DFT results

willemite-II Si3N4 (space group I-43d), neutral N vacancy, 28-atom cell, Si-rich by SevenNet-0 (machine-learned potential) -> E_f 3.29 eV
Ge2Si (space group P3m1, no. 156), Vac_Si^0 (next to 4 Ge), 36-atom cell, Si-rich by GGA-PBE -> E_f 2.24 eV
AuAg (space group P-6m2), neutral Au-on-Ag antisite, 36-atom cell, Ag-rich by GGA-PBEsol (remark: doubtful: it includes the strain energy of another functional's geometry) -> E_f -0.02 eV
ordered Mg0.5Cd0.5Se (space group P3m1, no. 156), H_i^0, 36-atom cell, from the pure elements by PBE+D3(BJ) (remark: doubtful: it includes the strain energy of another functional's geometry) -> E_f 1.99 eV
Si3Ge3N8 (space group Pm), neutral Si vacancy (site 3 of 3), 28-atom cell, from the pure elements by GGA-PBE -> E_f 11.10 eV
CsCl-type MgPd (space group Pm-3m, no. 221), Pd_Mg^0, 32-atom cell, Mg-rich by MACE-MPA-0 (machine-learned potential) -> E_f 2.31 eV
orthorhombic PtSi (space group Pnma), neutral Si-on-Pt antisite, 32-atom cell, Pt-rich by optB88-vdW (remark: doubtful: it includes the strain energy of another functional's geometry) -> E_f 4.28 eV
Sr3AsCl3 (space group Pm-3m, no. 221), H_i^0, 28-atom cell, from the pure elements by PBE+D3 (remark: doubtful: it includes the strain energy of another functional's geometry) -> E_f 1.25 eV